Simulation summary

We ran r2SCAN on Sc2V2Ge2N (space group I4/mmm) and found that its partial DOS of Sc 3d states at E_F per eV and Sc atom is 0.64, its partial DOS of V 3d states at E_F per eV and V atom is 0.84, its partial DOS of Ge 4s states at E_F per eV and Ge atom is 0.006, its partial DOS of Ge 4p states at E_F per eV and Ge atom is 0.23 and its partial DOS of N 2p states at E_F per eV and N atom is 0.18.

When YSc₂Ag₄Si₄ (space group Immm, orthorhombic) is calculated with r2SCAN, the partial DOS of Y 4d states at E_F per eV and Y atom is 0.50, the partial DOS of Sc 3d states at E_F per eV and Sc atom is 0.43, the partial DOS of Ag 4d states at E_F per eV and Ag atom is 0.055 and the partial DOS of Si 3p states at E_F per eV and Si atom is 0.17.

When RuIrCuSi (space group F-43m) is calculated with r2SCAN, the partial DOS of Ru 4d states at E_F per eV and Ru atom is 1.97, the partial DOS of Ir 5d states at E_F per eV and Ir atom is 1.15, the partial DOS of Cu 3d states at E_F per eV and Cu atom is 0.77 and the partial DOS of Si 3p states at E_F per eV and Si atom is 0.12.

When Y₂Pd₂Pb (space group P4/mbm, tetragonal) is calculated with r2SCAN, the partial DOS of Y 4d states at E_F per eV and Y atom is 0.70, the partial DOS of Pd 4d states at E_F per eV and Pd atom is 0.12, the partial DOS of Pb 6s states at E_F per eV and Pb atom is 0.028 and the partial DOS of Pb 6p states at E_F per eV and Pb atom is 0.39.

We ran r2SCAN on HfZr₅ (space group Cmmm, orthorhombic) and found that its partial DOS of Hf 5d states at E_F per eV and Hf atom is 1.08 and its partial DOS of Zr 4d states at E_F per eV and Zr atom is 1.24.

When LaMgGe₂ (space group Pnma, orthorhombic) is calculated with r2SCAN, the partial DOS of La 5d states at E_F per eV and La atom is 0.45, the partial DOS of La 4f states at E_F per eV and La atom is 0.12, the partial DOS of Ge 4s states at E_F per eV and Ge atom is 0.049 and the partial DOS of Ge 4p states at E_F per eV and Ge atom is 0.23.

When NbV₂Sn (space group Ama2, orthorhombic) is calculated with r2SCAN, the partial DOS of Nb 4d states at E_F per eV and Nb atom is 0.78, the partial DOS of V 3d states at E_F per eV and V atom is 0.91, the partial DOS of Sn 5s states at E_F per eV and Sn atom is 0.018 and the partial DOS of Sn 5p states at E_F per eV and Sn atom is 0.16.

When ZrAuZn (space group P-6m2) is calculated with r2SCAN, the partial DOS of Zr 4d states at E_F per eV and Zr atom is 1.01, the partial DOS of Au 5d states at E_F per eV and Au atom is 0.091 and the partial DOS of Zn 3d states at E_F per eV and Zn atom is 0.011.

We ran r2SCAN+rVV10 on Ni₅PdSe₁₂ (space group C2/m, monoclinic) and found that its partial DOS of Ni 3d states at E_F per eV and Ni atom is 0.47, its partial DOS of Pd 4d states at E_F per eV and Pd atom is 0.28 and its partial DOS of Se 4p states at E_F per eV and Se atom is 0.35.

When SrAu₂InGa (space group I-4m2, tetragonal) is calculated with r2SCAN, the partial DOS of Sr 4d states at E_F per eV and Sr atom is 0.51, the partial DOS of Au 5d states at E_F per eV and Au atom is 0.12, the partial DOS of In 5s states at E_F per eV and In atom is 0.061, the partial DOS of In 5p states at E_F per eV and In atom is 0.55, the partial DOS of Ga 4s states at E_F per eV and Ga atom is 0.056 and the partial DOS of Ga 4p states at E_F per eV and Ga atom is 0.62.

When Zr₂MnAu (space group P4/mmm, tetragonal) is calculated with r2SCAN, the partial DOS of Zr 4d states at E_F per eV and Zr atom is 0.77, the partial DOS of Mn 3d states at E_F per eV and Mn atom is 0.24 and the partial DOS of Au 5d states at E_F per eV and Au atom is 0.087.

When La₂MgPd₅ (space group I4mm, tetragonal) is calculated with r2SCAN, the partial DOS of La 5d states at E_F per eV and La atom is 0.49, the partial DOS of La 4f states at E_F per eV and La atom is 0.063 and the partial DOS of Pd 4d states at E_F per eV and Pd atom is 0.17.

When Rh₂ZrAl (space group Fm-3m, cubic) is calculated with r2SCAN, the partial DOS of Rh 4d states at E_F per eV and Rh atom is 1.00, the partial DOS of Zr 4d states at E_F per eV and Zr atom is 0.50 and the partial DOS of Al 3p states at E_F per eV and Al atom is 0.53.

We ran r2SCAN on Ta5Nb4Mo (space group P4/mmm) and found that its partial DOS of Ta 5d states at E_F per eV and Ta atom is 1.01, its partial DOS of Nb 4d states at E_F per eV and Nb atom is 1.18 and its partial DOS of Mo 4d states at E_F per eV and Mo atom is 0.93.

When Cu₃GeBr₂F₆ (space group C2/m, monoclinic) is calculated with r2SCAN+U, the partial DOS of Cu 3d states at E_F per eV and Cu atom is 0.49, the partial DOS of Ge 4s states at E_F per eV and Ge atom is 0.003, the partial DOS of Ge 4p states at E_F per eV and Ge atom is 0.004, the partial DOS of Br 4p states at E_F per eV and Br atom is 0.27 and the partial DOS of F 2p states at E_F per eV and F atom is 0.021.

When ZrVAs (space group Pnma) is calculated with r2SCAN, the partial DOS of Zr 4d states at E_F per eV and Zr atom is 0.30, the partial DOS of V 3d states at E_F per eV and V atom is 0.37, the partial DOS of As 4s states at E_F per eV and As atom is 0.005 and the partial DOS of As 4p states at E_F per eV and As atom is 0.048.

When Cu4Au3Ga4 (space group P1) is calculated with r2SCAN, the partial DOS of Cu 3d states at E_F per eV and Cu atom is 0.099, the partial DOS of Au 5d states at E_F per eV and Au atom is 0.088, the partial DOS of Ga 4s states at E_F per eV and Ga atom is 0.098 and the partial DOS of Ga 4p states at E_F per eV and Ga atom is 0.30.

When Mg3RhZn8 (space group R3m) is calculated with r2SCAN, the partial DOS of Rh 4d states at E_F per eV and Rh atom is 0.39 and the partial DOS of Zn 3d states at E_F per eV and Zn atom is 0.005.

We ran r2SCAN on La₂Pt₃Al₅ (space group Ibam, orthorhombic) and found that its partial DOS of La 5d states at E_F per eV and La atom is 0.74, its partial DOS of La 4f states at E_F per eV and La atom is 0.084, its partial DOS of Pt 5d states at E_F per eV and Pt atom is 0.27 and its partial DOS of Al 3p states at E_F per eV and Al atom is 0.41.

When Mn₃Rh₄Cu (space group Pmmm, orthorhombic) is calculated with r2SCAN, the partial DOS of Mn 3d states at E_F per eV and Mn atom is 0.65, the partial DOS of Rh 4d states at E_F per eV and Rh atom is 1.19 and the partial DOS of Cu 3d states at E_F per eV and Cu atom is 0.62.

When Cu₂AlS₃ (space group Cc, monoclinic) is calculated with r2SCAN, the partial DOS of Cu 3d states at E_F per eV and Cu atom is 0.75, the partial DOS of Al 3p states at E_F per eV and Al atom is 0.047 and the partial DOS of S 3p states at E_F per eV and S atom is 0.56.

When Ra₂SrPaO₆ (space group C2/m, monoclinic) is calculated with r2SCAN, the partial DOS of Ra 6d states at E_F per eV and Ra atom is 0.037, the partial DOS of Sr 4d states at E_F per eV and Sr atom is 0.058, the partial DOS of Pa 6d states at E_F per eV and Pa atom is 0.003, the partial DOS of Pa 5f states at E_F per eV and Pa atom is 0.23 and the partial DOS of O 2p states at E_F per eV and O atom is 0.50.

We ran r2SCAN+rVV10 on Rb(NH₃)₂Se (space group C2/c, monoclinic) and found that its partial DOS of N 2p states at E_F per eV and N atom is 0.001, its partial DOS of H 1s states at E_F per eV and H atom is 0.00 and its partial DOS of Se 4p states at E_F per eV and Se atom is 0.078.

When HfZr₃Se₆ (space group C2/m, monoclinic) is calculated with r2SCAN, the partial DOS of Hf 5d states at E_F per eV and Hf atom is 0.69, the partial DOS of Zr 4d states at E_F per eV and Zr atom is 1.10 and the partial DOS of Se 4p states at E_F per eV and Se atom is 0.11.